Calculated properties

RPA+ on HSE06's orbitals run on GeO2, W migration by the interstitial mechanism, rutile, charge +6 (remark: r2SCAN's barrier changed by -0.87 eV from the smaller supercell to the larger, so it may not be converged in the cell's size; In r2SCAN a form with the displaced host atom further from the guest, or the host further rearranged, lies up to 0.9 eV below the lowest compact form; this method missed its lab check) finished: migration barrier along [0 0 1] = 1.81 eV
DFT-HSE06 run on ZnS in F-43m, F migration by the interstitial mechanism, zinc-blende, charge -1 finished: three-dimensional migration energy = 1.31 eV
DFT-r2SCAN run on hexagonal SiC in No. 186, Si-vacancy-assisted migration of Si-site Ga, 4H, -1 charge state, unpaired electrons: 2 finished: migration energy in the (0 0 1) plane = 4.89 eV, energy at the top of the highest solute-atom jump = 3.85 eV
DFT-r2SCAN run on rhombohedral Al2O3 in No. 167, Hf_i diffusion, corundum, +4 charge state (remark: 1 of the search's elastic bands or relaxations gave no result, which could hide a lower path) finished: three-dimensional migration energy = 4.30 eV
RPA+ on r2SCAN's orbitals run on TiO2, Ti-vacancy-assisted migration of Ti-site Y, rutile, -5 charge state (remark: The guest and the vacancy have formal charges of one sign, so they may repel, and be kept together only by the definition; this method missed its lab check) finished: migration barrier along [0 0 1] = 2.19 eV
r2SCAN on a learned potential's paths run on rhombohedral NaCd4P3 in No. 166, P_i diffusion, path: the easiest finished: migration energy ΔEm = 1.05 eV
DFT-HSE06 run on KH, K migration by the vacancy mechanism, rock-salt, charge -1 finished: activation energy for one nearest-neighbor hop (4.00 Å) = 0.46 eV
DFT-HSE06 run on cubic SiGe in No. 216, Ru_i diffusion, ordered zinc-blende, neutral, unpaired electrons: 2 (remark: The search reached its limit of time before it had tried every likely hop, so a lower path is likelier than usual) finished: three-dimensional migration energy = 1.11 eV
DFT-HSE06 run on hexagonal BeO in No. 186, B_i diffusion, wurtzite, -1 charge state finished: migration energy in the (0 0 1) plane = 0.78 eV
DFT-HSE06 run on WSe2, Se-vacancy-assisted migration of Se-site Cl, bulk 2H, +1 charge state (remark: this method missed its lab check) finished: diffusion barrier in the (0 0 1) plane = 3.29 eV
RPA+ on r2SCAN's orbitals run on Y2O3, Si_i diffusion, bixbyite, +4 charge state (remark: this method missed its lab check) finished: three-dimensional diffusion barrier = 2.98 eV
CCSD(T) embedded in RPA+ run on Ga2O3, Co_i diffusion, β-phase, +1 charge state, unpaired electrons: 2 (remark: The program warned of embedding_open_shell_cut; this method missed its lab check) finished: migration barrier along [0 1 0] = 0.09 eV
RPA+ on HSE06's orbitals run on HfO2, Ru_i diffusion, polar orthorhombic, +1 charge state, unpaired electrons: 1 (remark: this method missed its lab check) finished: migration barrier along [0 0 1] = 2.57 eV
r2SCAN on a learned potential's paths run on tetragonal PrAu2Al2 in No. 129, Al vacancy diffusion, path: the easiest finished: migration energy ΔEm = 1.84 eV
HSE06 on a learned potential's paths run on MgAgAs-type TiPtGe, Ge_i diffusion, path: the easiest finished: migration energy ΔEm = 1.20 eV
DFT-HSE06 run on AlN, Zn migration by the vacancy mechanism, wurtzite, on Al's site, paired with a vacancy of Al, charge -4 (remark: The guest and the vacancy have formal charges of one sign, so they may repel, and be kept together only by the definition; this method missed its lab check) finished: diffusion barrier in the (0 0 1) plane = 2.40 eV
DFT-HSE06 run on ZnSe in F-43m, Be migration by the interstitial mechanism, zinc-blende, charge +2 finished: three-dimensional migration energy = 1.09 eV
DFT-r2SCAN run on cubic GaP in No. 216, P-vacancy-assisted migration of P-site N, zinc-blende, +1 charge state (remark: At the lowest form or the saddle a carrier is only weakly bound, and spreads over much of the supercell) finished: three-dimensional migration energy = 2.79 eV, energy at the top of the highest solute-atom jump = 2.74 eV
DFT-HSE06 run on GaAs, F_i diffusion, zinc-blende, -1 charge state (remark: not checked against measurements) finished: three-dimensional diffusion barrier = 1.03 eV
HSE06 on a learned potential's paths run on fergusonite LuNbO4 in No. 15, Lu vacancy diffusion, ion charge: 3, path: the easiest finished: migration energy ΔEm = 3.18 eV
DFT-r2SCAN run on monoclinic ZrO2 in No. 14, Sb_i diffusion, monoclinic, -1 charge state finished: migration energy in the (1 0 0) plane = 1.68 eV, upper-bound estimate of the three-dimensional migration energy barrier = 2.37 eV
RPA+ on r2SCAN's orbitals run on GaSb, Br_i diffusion, zinc-blende, -1 charge state (remark: In r2SCAN, at the highest saddle, a mostly filled level lies 0.26 eV above the host's conduction edge, so with that method's gap the defect may not hold this charge there; not checked against measurements) finished: three-dimensional diffusion barrier = 0.85 eV
HSE06 on a learned potential's paths run on monoclinic La5Nb2O12 in No. 12, La vacancy diffusion, ion charge: 3, path: the easiest finished: migration energy ΔEm = 2.53 eV
DFT-r2SCAN run on tetragonal ZrSiO4 in No. 141, B_i diffusion, zircon-type, +3 charge state finished: migration barrier along [0 0 1] = 0.53 eV, upper-bound estimate of the three-dimensional migration energy barrier = 2.54 eV
DFT-r2SCAN run on cubic Mo in No. 229, Mo-vacancy-assisted migration of Mo-site Cr, bcc finished: three-dimensional migration energy = 1.38 eV, energy at the top of the highest solute-atom jump = 1.14 eV, Arrhenius activation energy for diffusion = 4.41 eV, energy of vacancy formation = 3.07 eV, binding energy of the solute-vacancy pair (positive when bound) = 0.03 eV [measured: Mo (phase not stated): activation energy of diffusion 81.8 kcal/mol (single crystal, for Cr, 1273 to 1423 K, tracer)]
RPA+ on HSE06's orbitals run on Si3N4, Mg_i diffusion, β-phase, +2 charge state (remark: this method missed its lab check) finished: migration barrier along [0 0 1] = 0.10 eV
DFT-HSE06 run on HfSiO4 in I41/amd, Cl migration by the interstitial mechanism, zircon-type, charge +1 (remark: The lowest form's or the saddle's largest moves, in the smaller cell and then in HSE06, add up to over 0.8 Å, so HSE06's value is less sure) finished: migration barrier along [0 0 1] = 0.26 eV
DFT-HSE06 run on BN, Ta_i diffusion, zinc-blende, +2 charge state, unpaired electrons: 1 (remark: this method missed its lab check) finished: three-dimensional diffusion barrier = 2.32 eV
DFT-HSE06 run on BAs, As-vacancy-assisted migration of As-site S, zinc-blende, neutral (remark: In r2SCAN the search met a form with two or more host atoms on other elements' sites, 4.0 eV under the path's top; The program warned of excitonic_instability at the lowest form or on the highest hop, so an electronic state may not be the lowest; At the highest saddle the closed shell isn't the lowest electronic state; this method missed its lab check) finished: three-dimensional diffusion barrier = 6.48 eV
DFT-HSE06 run on cubic Sc2O3 in No. 206, N_i diffusion, bixbyite, +3 charge state finished: three-dimensional migration energy = 0.65 eV
CCSD(T) embedded in RPA+ run on Ge, As_i diffusion, diamond-cubic, +1 charge state (remark: The program warned of gap_may_close) finished: three-dimensional diffusion barrier = 0.18 eV
RPA+ on HSE06's orbitals run on YF3, F vacancy diffusion, orthorhombic, +1 charge state (remark: not checked against measurements) finished: activation energy for one nearest-neighbor hop (2.51 Å) = 0.12 eV